First-principles data

PdSBr in C2/m, +3% biaxial strain in the (001) plane, other dimensions held | HSE12 | theoretical band gap: 1.7 eV
Rb2SCl4Br2 in #139 | DFT (r2SCAN) | theoretical smallest direct gap: 2.249 eV
As2Sb2STe5, two-dimensional crystal | hybrid DFT (HSE06) | theoretical band gap: 0.8 eV
Mg4Pd3Cu in Cmmm | PET-MAD-S 1.6 (machine-learned potential) | energy of formation: -0.6 eV per atom
Ti2Cu3Al in Cmmm | DFT (r2SCAN) | volume: 14 Å³ per atom
Cr6Al2GaB6 in #12 | DFT-PBEsol | volume: 9 Å³ per atom
Hf2SnSiO8 in #44 | DFT-PBEsol | mean electron mass: 0.39 electron masses
ScPt2Ga in P4/mmm | DFT (LDA) | density of states within about 0.2 eV of the Fermi level: 0.355 states/eV per atom
H2GaCl5 in P1 | RS-DDH | theoretical smallest direct gap: 7.996 eV
HfTi2Zn2Al2 in #12 | DFT (r2SCAN) | volume: 16 Å³ per atom
Li2PtH6 (lithium hexahydridoplatinate(IV)) in #225, ε_[110] = +1%, uniaxial | hybrid DFT (HSE06) | theoretical smallest direct gap: 5.595 eV | energy relative to the unstrained cell: 0.085 meV/atom | uniaxial stress, positive in tension: 0.597 GPa
WTi2IrO8 in #35, at 15 gigapascals | DFT (r2SCAN) | longest distance from Ti to its first shell of neighbours: 2.018 Å | change in volume: -5.118 %
SiO2 (silica) in #182, ε_[11-20] = -1.6%, uniaxial | hybrid DFT (HSE06) | density: 2.115 g/cm³ | mean distance to the nearest neighbour: 1.604 Å | shortest distance from O to its first shell of neighbours: 1.601 Å | longest distance from O to its first shell of neighbours: 1.609 Å [measured: unstrained SiO2 (amorphous, fused quartz fiber): density 2.2 g/cm³]
Ru2VO6 in #136 | DFT (LDA) (remark: doubtful: it includes the strain energy of another functional's geometry) | energy of formation: -1.9 eV per atom
Sr2FeMoO6 in P4/mmm | DFT-PBEsol | energy of formation: -2.3 eV per atom
Hf2NbGe2 in #127 | DFT (r2SCAN) | density of states within about 0.2 eV of the Fermi level: 0.388 states/eV per atom
TiCr2NbO8 in #21 | DFT-PBEsol | net moment: 0.4 μB per atom
Nb3GaN in #63 | optB88-vdW (remark: doubtful: it includes the strain energy of another functional's geometry) | energy of formation: -0.8 eV per atom
MnCo7 in #225 | LDA+SOC | theoretical band gap: 0.0 eV
SrRu2Ga5 in #71 | hybrid DFT (HSE06) | volume: 19 Å³ per atom
MnBeSe2 in #122 | PET-OMat-S (machine-learned potential) (remark: not the ground state) | shear modulus (Hill average): 25.49 GPa | Young's modulus (Hill average): 67.22 GPa | elastic constant C11: 88.80 GPa | elastic constant C12: 52.72 GPa | elastic constant C13: 49.09 GPa | elastic constant C33: 77.84 GPa
CaHfO3 in R-3 | DFT-PBEsol (remark: doubtful) | hole mass (harmonic mean over directions): 2.084 m_e
TiRhCu2 in #139, ε_[100] = +3%, uniaxial | DFT-PBEsol | volume: 13 Å³ per atom
CuInSn6 in #148 | DFT-PBEsol | volume: 25 Å³ per atom
ZnNi5 in #191 | PET-OMat-S (machine-learned potential) | shear modulus (Hill average): 66.97 GPa | Young's modulus (Hill average): 175.8 GPa | energy relative to the Cmmm structure: 229.7 meV/atom | Poisson's ratio (Hill average): 0.313 | longitudinal speed of sound in a polycrystal: 5.528 km/s | transverse speed of sound in a polycrystal: 2.885 km/s
PuIn2 in #227 | mBEEF | density of states within about 0.2 eV of the Fermi level: 2.579 states/eV per atom | spin polarisation near the Fermi level: 80.88 % | largest spin moment on one atom: 5.751 μB
Ti6CSe2 in #12 | TM | theoretical band gap: 0.0 eV
Ta7Ni in Pm-3 | SevenNet-0 (machine-learned potential) | shear modulus (Hill average): 48.15 GPa | Young's modulus (Hill average): 133.9 GPa | elastic constant C11: 282.2 GPa | elastic constant C12: 165.6 GPa | elastic constant C44: 42.37 GPa | Poisson's ratio (Hill average): 0.391
Ag3NbO4 in #121 | DFT (r2SCAN) | lattice constant a: 5.087 Å | lattice constant c: 10.09 Å | density: 6.113 g/cm³ | mean distance to the nearest neighbour: 2.036 Å
Hg3Zn3S4Se2 in #156 | Stillinger-Weber (force field) | volume: 23 Å³ per atom
Co3Ni3Cu in #8, cell parameters taken from Co3Pt3Cu | HISS | net moment: 1.3 μB per atom
NaYIn2I6 in #146 | WC | theoretical band gap: 2.4 eV